DFT results

PBE0-D3(BJ)//ωB97X-D3(BJ) predicts that the gas-phase ion-pair formation e⁻ + TaHCl4 → TaHCl3⁺ + Cl⁻ + e⁻ (remark: not checked against measurements) has a reaction threshold energy from thermochemistry at 0 K of 7.83 eV.

CCSD(T)//ωB97X-D3(BJ) predicts that the gas-phase electron-impact dissociative ionization PdOCl + e⁻ → O⁺ + PdCl + 2e⁻ (remark: not checked against measurements) has a reaction threshold energy from thermochemistry at 0 K of 16.08 eV.

B2GP-PLYP-D3(BJ)//ωB97X-D3(BJ) predicts that H⁻ formation from gaseous HCOOH by electron-induced ion-pair dissociation, leaving a rearranged O2CH⁺ fragment (parent molecule: formic acid) (remark: not checked against measurements) has a reaction threshold energy from thermochemistry at 0 K of 11.63 eV.

CCSD(T)//ωB97X-D3(BJ) predicts that the gas-phase electron-impact dissociative ionization AsCl2 + e⁻ → Cl⁺ + AsCl + 2e⁻ (remark: not checked against measurements) has a reaction threshold energy from thermochemistry at 0 K of 15.97 eV.

r²SCAN-D4//ωB97X-D3(BJ) gives the gas-phase dissociative ionization e⁻ + TeH(NHMe) → TeH⁺ + NHMe + 2 e⁻ (remark: not checked against measurements) a reaction threshold energy from thermochemistry at 0 K of 10.74 eV.

r²SCAN-D4//ωB97X-D3(BJ) gives the gas-phase dissociative ionization e⁻ + C6F14 → CF3CF2CF2CF2CF2CF2 + F⁺ + 2 e⁻ (parent molecule: perfluorohexane) a reaction threshold energy from thermochemistry at 0 K of 22.66 eV.

CCSD(T)//ωB97X-D3(BJ) gives the gas-phase electron-impact dissociative ionization CoF2Cl + e⁻ → Cl⁺ + CoF2 + 2e⁻ (remark: not checked against measurements) a reaction threshold energy from thermochemistry at 0 K of 14.91 eV.

PBE0-D3(BJ)//ωB97X-D3(BJ) predicts that the gas-phase dissociative electron attachment e⁻ + GaMeF2 → GaF2 + CH3⁻ (remark: not checked against measurements) has a reaction threshold energy from thermochemistry at 0 K of 3.30 eV.

CCSD(T)//ωB97X-D3(BJ) gives the gas-phase dissociative electron attachment e⁻ + Mg(NMe2)(OH) → Mg(NMe2)⁻ + OH (remark: not checked against measurements) a reaction threshold energy from thermochemistry at 0 K of 3.54 eV.

r²SCAN-D4//ωB97X-D3(BJ) predicts that electron-impact dissociative attachment of MoCl3Br2 gas forming MoCl3Br and Br⁻ (remark: not checked against measurements) has a reaction threshold energy from thermochemistry at 0 K of -1.85 eV.

r²SCAN-D4//ωB97X-D3(BJ) predicts that the gas-phase dissociative ionization e⁻ + GeCl2(NMe2)2 → GeCl2(NMe2)⁺ + NMe2 + 2 e⁻ (remark: not checked against measurements) has a reaction threshold energy from thermochemistry at 0 K of 10.11 eV.

ωB97M-V//ωB97X-D3(BJ) gives the gas-phase dissociative ionization e⁻ + Ta(NtBu)Br2 → Ta(NtBu)Br + Br⁺ + 2 e⁻ (remark: not checked against measurements; a ground state's spin is unsure; spin-contaminated) a reaction threshold energy from thermochemistry at 0 K of 16.26 eV.

CCSD(T)//ωB97X-D3(BJ) predicts that the gas-phase dissociative ionization e⁻ + AlCl2(OMe) → AlCl2⁺ + OCH3 + 2 e⁻ (remark: not checked against measurements) has a reaction threshold energy from thermochemistry at 0 K of 12.75 eV.

B2GP-PLYP-D3(BJ)//ωB97X-D3(BJ) predicts that the reaction HfCl2(NH2)(g) + e⁻ → HfCl(NH2)⁺(g) + Cl⁻(g) + e⁻ (remark: not checked against measurements) has a reaction threshold energy from thermochemistry at 0 K of 8.57 eV.

PBE0-D3(BJ)//ωB97X-D3(BJ) predicts that the gas-phase dissociative ionization e⁻ + SeS → Se + S⁺ + 2 e⁻ (remark: not checked against measurements) has a reaction threshold energy from thermochemistry at 0 K of 14.38 eV.

r²SCAN-D4//ωB97X-D3(BJ) gives the reaction WO2I(g) + e⁻ → WOI⁺(g) + O⁻(g) + e⁻ (remark: not checked against measurements) a reaction threshold energy from thermochemistry at 0 K of 13.96 eV.

ωB97M-V//ωB97X-D3(BJ) predicts that the PbH⁻ + H dissociation channel of electron attachment to an isolated PbH2 molecule (remark: not checked against measurements) has a reaction threshold energy from thermochemistry at 0 K of 1.39 eV.

CCSD(T)//ωB97X-D3(BJ) predicts that the gas-phase ion-pair formation e⁻ + BCl3(NCMe) → BCl3⁻ + MeCN⁺ + e⁻ (NCMe: acetonitrile) (remark: not checked against measurements) has a reaction threshold energy from thermochemistry at 0 K of 11.95 eV.

CCSD(T)//ωB97X-D3(BJ) gives the gas-phase electron-impact dissociative ionization Ge(O)H2 + e⁻ → O⁺ + GeH2 + 2e⁻ (remark: not checked against measurements) a reaction threshold energy from thermochemistry at 0 K of 18.13 eV.

ωB97M-V//ωB97X-D3(BJ) gives the gas-phase electron-impact dissociative ionization NiCl(NH2) + e⁻ → Cl⁺ + Ni(NH2) + 2e⁻ (remark: not checked against measurements) a reaction threshold energy from thermochemistry at 0 K of 17.18 eV.

PBE0-D3(BJ)//ωB97X-D3(BJ) gives the gas-phase dissociative ionization e⁻ + SnCl3(NEtMe) → SnCl2(NEtMe)⁺ + Cl + 2 e⁻ (remark: not checked against measurements) a reaction threshold energy from thermochemistry at 0 K of 11.11 eV.

r²SCAN-D4//ωB97X-D3(BJ) predicts that the gas-phase ion-pair formation e⁻ + TiCl3Br → TiCl2Br⁺ + Cl⁻ + e⁻ (remark: not checked against measurements) has a reaction threshold energy from thermochemistry at 0 K of 9.15 eV.

ωB97M-V//ωB97X-D3(BJ) predicts that the gas-phase dissociative ionization e⁻ + CH2F2 → CHF2 + H⁺ + 2 e⁻ has a reaction threshold energy from thermochemistry at 0 K of 17.74 eV.

r²SCAN-D4//ωB97X-D3(BJ) predicts that the gas-phase dissociative ionization e⁻ + YCl2(NHMe) → YCl(NHMe) + Cl⁺ + 2 e⁻ (remark: not checked against measurements) has a reaction threshold energy from thermochemistry at 0 K of 18.43 eV.

PBE0-D3(BJ)//ωB97X-D3(BJ) predicts that the gas-phase dissociative electron attachment e⁻ + BHMeCl → BMeCl + H⁻ (remark: not checked against measurements) has a reaction threshold energy from thermochemistry at 0 K of 3.67 eV.

ωB97M-V//ωB97X-D3(BJ) gives dissociative electron attachment to gas-phase Mo(NH2)3 forming NH2⁻ and Mo(NH2)2 (remark: not checked against measurements) a reaction threshold energy from thermochemistry at 0 K of 2.93 eV.

B2GP-PLYP-D3(BJ)//ωB97X-D3(BJ) predicts that the gas-phase dissociative electron attachment e⁻ + CH2=CMeCOOMe → CH3C(CH2)C(O)OCH2 + H⁻ (parent molecule: methyl methacrylate) (remark: not checked against measurements; a structure keeps a stray imaginary mode) has a reaction threshold energy from thermochemistry at 0 K of 3.60 eV.

ωB97M-V//ωB97X-D3(BJ) gives the gas-phase electron-impact dissociative ionization MnCl(CO)4 + e⁻ → Cl⁺ + Mn(CO)4 + 2e⁻ (remark: not checked against measurements; a ground state's spin is unsure) a reaction threshold energy from thermochemistry at 0 K of 17.03 eV.

ωB97M-V//ωB97X-D3(BJ) gives the reaction PFCl2(g) + e⁻ → PFCl⁺(g) + Cl⁻(g) + e⁻ (remark: not checked against measurements) a reaction threshold energy from thermochemistry at 0 K of 8.53 eV.

B2GP-PLYP-D3(BJ)//ωB97X-D3(BJ) predicts that the gas-phase dissociative ionization e⁻ + SnOF2 → SnOF + F⁺ + 2 e⁻ (remark: not checked against measurements) has a reaction threshold energy from thermochemistry at 0 K of 21.10 eV.

ωB97M-V//ωB97X-D3(BJ) gives the MoF3Cl2⁻ + F dissociation channel of electron attachment to an isolated MoF4Cl2 molecule (remark: not checked against measurements) a reaction threshold energy from thermochemistry at 0 K of -0.79 eV.

r²SCAN-D4//ωB97X-D3(BJ) predicts that the gas-phase electron-impact dissociative ionization SbHF + e⁻ → F⁺ + SbH + 2e⁻ (remark: not checked against measurements) has a reaction threshold energy from thermochemistry at 0 K of 21.73 eV.